r²SCAN+rVV10 run on infinite-layer SrFeO2 [P4/mmm] finished: heat of formation = -2.29 eV/atom